Calculated properties

| formula | case | functional | remark | result |
|---|---|---|---|---|
| Pca2₁ ZrO2 with Gd on 3.12% and Ta on 3.12% of the cation sites | zero pressure, one Zr30GdTaO64 SQS | r²SCAN+rVV10 | not checked against measurements | K_VRH 207 GPa; Hill average of the shear modulus, μH 107 GPa |
| otherwise H-covered Ge(001) with a (2×1) reconstruction | reaction GeH4(g) → GeH3* + H* (dissociative adsorption) at the two atoms of one dimer (bare Ge and bare Ge), periodic surface cell, 2.56 nm² | RPBE//r²SCAN+rVV10 | not checked against measurements | adsorption energy before reaction (negative if bound) 0.18 eV; energy of the product relative to the separated reactants -1.10 eV |